Calculated properties

Calculations on an As dangling bond (backed by two Ga and one As) with O in place of the As near the interface of Al2O3 on As-terminated GaAs(001) (interface 2: GaAs(001)/Al2O3, lower GaAs face, As termination, 1.2 Å into GaAs) with HSE (remark: one site in one model; this method missed its lab check) yield a Fermi level position above the GaAs VBM where the stable charge state changes between -1 and -2 of 0.75 eV.

With HISS, we obtain for Sn substituting for Ga near the a-Al2O3/a-InGaZnO4 interface (at a depth of 2.5 Å in amorphous InGaZnO4 from interface 2, 4-fold coordinated by O) (remark: one site in one model; shallow levels aren't counted) a thermodynamically stable charge state for all Fermi levels in the gap of amorphous InGaZnO4 of 1 e.

Calculations on Va_O-Ti_Hf in hafnon (HfSiO4) (charge +1, spin 1/2, about Cs symmetry, nucleus: Ti with 7 O at 2.02 to 2.50 Å, part of the defect and with the most spin) with PBEsol on HSE06 geometries (remark: transition-metal guests' couplings missed their lab check; much of the isotropic part may be the PAW potential's error; the orbital term is left out, and may be large) yield an isotropic part of the ⁴⁷Ti hyperfine tensor of 34.8 MHz.

With LDA on PBEsol geometries, we obtain for randomly placed Mo atoms on Ni sites in NiSi (Pnma) (12.0 per 100 lattice sites, or 24% of the Ni sites) (remark: a cell changed shape, which a film might not allow) a density of states at the Fermi level of 0.41 states/(eV atom).

Calculations on Si_Al-Sc_Al in w-AlN (charge 0, spin 1/2, about C1 symmetry, nucleus: N with 4 Al at 1.86 to 1.90 Å, 3.58 Å from the atom with the most spin) with PBEsol on HSE06 geometries yield an isotropic part of the nitrogen-14 hyperfine tensor of 39.7 MHz, a ¹⁴N anisotropic hyperfine constant b (A∥ = a + 2b) of 1.67 MHz, a ¹⁴N quadrupole coupling constant e²qQ/h of -0.12 MHz and a Voronoi spin population of the atom of 0.055 electrons.

Calculations on Ag on Pb's site in Pb2ZrTiO6 (R3m) (on the 3a site with 9 O neighbours at a mean 2.77 Å, in the growth that favours it most, with chemical potentials relative to the elements of 0 eV for Ag and -1.39 eV for Pb) with r2SCAN with HSE06 band edges (remark: not checked against measurements) yield a formation energy E_f of the defect with charge +1 for a Fermi level at the top of the valence band of 0.99 eV, a formation energy E_f of the defect with charge -1 for a Fermi level at the top of the valence band of 2.54 eV and a ΔH_f (E_F = E_VBM + E_g/2) of 0.60 eV.

With HSE06 on r2SCAN geometries, we obtain for an O atom (bonded to 2 In and 1 Zn; 3.46 Å from the defect) at an O vacancy with one H 2.1 Å away (charge -1; as H on metal; the missing O was bonded to 2 In and 1 Ga; the metals nearest to the vacant site are Ga at 1.5 Å, In at 1.7 Å, In at 2.3 Å, Ga at 3.8 Å and In at 3.9 Å) in In-Ga-Zn oxide (amorphous, 2:1:1 metal atomic ratio) (remark: such values missed their lab check; a learned potential made the glass; metals trap two of the electrons, and in HSE06 such forms are almost never as stable as charge +1; the sign means little, as η is near 1) a ¹⁷O quadrupole coupling constant (C_Q) of -4.06 MHz.

Calculations on the band of the Si-O stretch of O bonded to Si and Zn (one mode per cell) at the reacting site after the step Zn-O-H* + HfCl4 → Zn-O-HfCl3* + HCl (earlier: ZnMe2 binds at O-H and loses Me as CH4, then H2O replaces the grafted group's Me with OH, releasing CH4) on α-cristobalite SiO2(101) with 4.9 single silanols per nm² (1.6 nm² cell) with rev-vdW-DF2 (remark: the product may have lower forms) yield a mean internuclear distance r of the bonds taking part in the stretch of 1.601 Å.

With DD-PBE0 on HSE06 geometries, we obtain for Ge_Zr-Ga_Zr in monoclinic ZrO2 (#14) (charge 0, spin 1/2, about C1 symmetry, nucleus: Zr with 7 O at 2.09 to 2.25 Å, 3.36 Å from the atom with the most spin) (remark: a lower, rearranged state exists; the isotropic part is numerically unsure by about 3 MHz; the isotropic part lacks core polarization) a ⁹¹Zr isotropic hyperfine coupling constant of 4.38 MHz.

Calculations on an extra Co atom in ordinary-density amorphous SiO2 built by bond switching (for q = +1, averaged over cells with only the lowest-energy site of each counted) with r²SCAN (remark: this method missed its lab check; the glass is a bond-switching model) yield a shortest Co–X distance (X = any atom) of 2.12 Å.

With r2SCAN + T-matrix and Boltzmann transport, we obtain for the Co_i defect in 4H-SiC (#186) (4H polytype, charge +1, 2 unpaired electrons, no free-carrier scattering, 1e20 defects/cm³) (remark: this method missed its lab check on dopants that give free carriers; the defect's scattering is probably a little low; leaves out scattering by the defect's spin or reorientation) a mean defect scattering rate of 2 THz phonons of 0.41 ns⁻¹, a mean defect scattering rate of 3 THz phonons of 3.0 ns⁻¹, a mean defect scattering rate of 4 THz phonons of 22 ns⁻¹, a mean defect scattering rate of 6 THz phonons of 210 ns⁻¹, a mean defect scattering rate of 8 THz phonons of 80 ns⁻¹ and a mean defect scattering rate of 12 THz phonons of 110 ns⁻¹.

Calculations on the etch step (*N)2(*NH)SiF + HF(g) + NH3(g) → (*N)2SiF2···*NH2 + NH3(g) (HF adding across the Si-N back bond (to *NH), with NH3 as the proton's relay) on amorphous Si3N4 with 4.3 F and 4.3 NH per nm² (at the Si that starts bonded to F at 1.59, N at 1.69, N at 1.80 and N at 1.84 Å, 1.16 nm² cell) with RPBE//r2SCAN+rVV10 (remark: r2SCAN+rVV10 missed its lab check on barriers; its edge-sharing tetrahedra may be unusually reactive; one patch of a glass that a learned potential made; one site of one small amorphous model; other bonds change too; the surface is metastable, as it has a lower form) yield an activation barrier relative to the adsorbed reactants of 0.64 eV, a ΔE‡ measured from the separated reactants of -0.13 eV, a ΔE‡_rev (adsorbed products → TS) of 2.74 eV and an effective barrier (largest energy rise from an earlier to a later state along the pathway, including desorption) of 0.64 eV.